Calculated properties

When Li4S3OH4 (No. 6) is calculated with MACE-MPA-0 (machine-learned potential) (remark: doubtful: the cell and its end members may not have kept one structure), the energy of mixing from LiOH and LiSH in the Ama2 structure is 37.18 meV/atom.